Formula, Symmetry, Theory, Theoretical direct band gap [eV]
HgZnS₂, R3m, PBE, 0.314